Computed values

Crystal & Space group & System & Theory & Remark & Result \\
\hline
In$_2$ZnSiN$_4$ & Pm, monoclinic & - & WC & - & theoretical band gap E$_g$ 0.36 eV \\
Ta3Ge2Sn & P3m1 & - & r²SCAN+SOC & - & average volume per atom 21.1 Å³ per atom \\
TaRhPtCu & F$\bar{4}$3m, cubic & - & r2SCAN & - & ρ 15.36 g/cm3; mean NN distance 2.671 Å; cell parameter a 6.168 Å; mean distance d$_{avg}$ of the 8 nearest atoms from the Pt site 2.671 Å \\
BaLa$_2$Cu & P4mm, tetragonal & - & r2SCAN & - & average volume per atom 34.6 Å³ per atom \\
SnSi9 & I-4 & - & PBEsol & - & ρ 2.908 g/cm3; mean NN distance 2.375 Å; cell parameter a 8.749 Å; lattice parameter c 5.542 Å; mean distance d$_{avg}$ of the 4 nearest atoms from the Sn site 2.569 Å \\
BiSbTe$_5$ & Cm, monoclinic & - & rVV10 & - & lowest q = 0 optical phonon frequency ν$_{opt}$ (minus sign if imaginary) 33.83 cm-1 \\
K3Na3Sb2AsH3 & R3 & - & r²SCAN+D3(BJ)-ATM & doubtful: it includes the strain energy of another functional's geometry & mixing energy relative to KNaSbH and KNaAsH in the P3m1 structure 2.327 meV/atom \\
Hf$_3$PtSe$_8$ & P$\bar{3}$m1, trigonal & (0001) biaxial strain, ε = -0.8% & HSEsol+SOC & - & theoretical band gap E$_g$ 0.63 eV \\
Al$_5$C$_3$N & P6$_3$mc, hexagonal & (0001) biaxial strain, ε = +1% & AK13 & - & orientationally averaged electronic relative permittivity ε$_r$,∞ 6.391; static refractive index n(0) averaged over directions 2.528 \\
Ga$_2$AlNP$_2$ & I$\bar{4}$m2, tetragonal & - & PET-OMAD-S+D3(BJ) (machine-learned potential) & - & average volume per atom 16.5 Å³ per atom \\
TaZnSi$_2$ & P4/mmm, tetragonal & - & r2SCAN & doubtful & mean magnitude of the group velocity on the Fermi surface 5.538 10⁵ m/s \\
HfPdNiGa & F$\bar{4}$3m, cubic & - & r2SCAN & - & E$_{form}$ -0.63 eV atom⁻¹ \\